Simulation summary

In₄AsP₃ (space group P4̄3m, no. 215) by r2SCAN+rVV10 → rms displacement along one axis at 298 K (In) 0.105 Å, rms displacement along one axis at 298 K (As) 0.099 Å, rms displacement along one axis at 298 K (P) 0.098 Å
pentacopper silicide (Cu₅Si) (space group Cmmm, no. 65) by r²SCAN → rms displacement along one axis at 298 K (Cu) 0.083 Å, rms displacement along one axis at 298 K (Si) 0.083 Å
BiPdSbO₆ (space group P312, no. 149) by r²SCAN → rms displacement along one axis at 298 K (Bi) 0.077 Å, rms displacement along one axis at 298 K (Pd) 0.060 Å, rms displacement along one axis at 298 K (Sb) 0.063 Å, rms displacement along one axis at 298 K (O) 0.086 Å
stibnite Sb2S3 (space group Pnma) by r2SCAN+rVV10 → rms displacement along one axis at 298 K (Sb) 0.125 Å, rms displacement along one axis at 298 K (S) 0.115 Å
Cs₃PuO₄(OH)₂·3H₂O (space group C2/c, no. 15) by r²SCAN → rms displacement along one axis at 298 K (Cs) 0.151 Å, rms displacement along one axis at 298 K (Pu) 0.111 Å, rms displacement along one axis at 298 K (O) 0.157 Å, rms displacement along one axis at 298 K (H) 0.191 Å
ZnCo₂Te₄ (space group Fd3̄m, no. 227) by r²SCAN → rms displacement along one axis at 298 K (Zn) 0.099 Å, rms displacement along one axis at 298 K (Co) 0.075 Å, rms displacement along one axis at 298 K (Te) 0.079 Å
La₂ZrO₅ (space group Pnma, no. 62) by r²SCAN → rms displacement along one axis at 298 K (La) 0.088 Å, rms displacement along one axis at 298 K (Zr) 0.064 Å, rms displacement along one axis at 298 K (O) 0.097 Å
Tb₄FeGa₆Ge₆ (space group Im3̄m, no. 229) by r²SCAN → rms displacement along one axis at 298 K (Tb) 0.093 Å, rms displacement along one axis at 298 K (Fe) 0.092 Å, rms displacement along one axis at 298 K (Ga) 0.100 Å, rms displacement along one axis at 298 K (Ge) 0.092 Å
Ag₃Mn₃TiS₈ (space group R3̄m, no. 166) by r²SCAN → rms displacement along one axis at 298 K (Ag) 0.151 Å, rms displacement along one axis at 298 K (Mn) 0.106 Å, rms displacement along one axis at 298 K (Ti) 0.175 Å, rms displacement along one axis at 298 K (S) 0.121 Å
tri-α-PbO2-type zinc tantalate by r²SCAN → rms displacement along one axis at 298 K (Zn) 0.086 Å, rms displacement along one axis at 298 K (Ta) 0.065 Å, rms displacement along one axis at 298 K (O) 0.077 Å
Na3WO4F (space group Pnma) by r²SCAN → rms displacement along one axis at 298 K (Na) 0.125 Å, rms displacement along one axis at 298 K (W) 0.097 Å, rms displacement along one axis at 298 K (O) 0.147 Å, rms displacement along one axis at 298 K (F) 0.116 Å
Li₃Ca₂USe₆ (space group C2/m, no. 12) by r²SCAN → rms displacement along one axis at 298 K (Li) 0.204 Å, rms displacement along one axis at 298 K (Ca) 0.110 Å, rms displacement along one axis at 298 K (U) 0.089 Å, rms displacement along one axis at 298 K (Se) 0.106 Å